First-principles data

## L12 trinickel silicide, -1% biaxial strain parallel to (110)
MS-PBEl results
volume: 10.3 Å^3/atom

## CI3F (Pnma)
r2SCAN+D3(BJ) results
volume: 32.0 Å^3/atom

## La$_4$InSnGe$_4$ (P4/m)
optPBE-vdW results
remark: doubtful
density of states within about 0.2 eV of the Fermi energy: 0.495 states/eV per atom

## Mn$_3$FeAl$_4$ (P4/mmm), uniaxial strain ∥ [001]: -4.5%, transverse dimensions constant
PBEsol results
average nearest-neighbor distance: 2.460 Å
minimum distance from Fe to its nearest neighbors: 2.409 Å
maximum first-shell bond length around iron: 2.409 Å

## In2Al3PAs4 (Imm2), +2% biaxial strain in the (001) plane
PBEsol results
maximum first-shell bond length around aluminum: 2.495 Å
relative change in the (001) interplanar spacing: -2.225 %

## Zn$_4$Pb$_3$SiAs$_8$ (C2)
PBEsol results
volume: 25.0 Å^3/atom

## MgCu$_2$WN$_4$ (I$\bar{4}$2m), uniaxially strained by +1.5% along [100]
r2SCAN results
volume: 12.0 Å^3/atom

## CsNa$_2$P (R3m)
HSE06 results
calculated band gap: 0.59 eV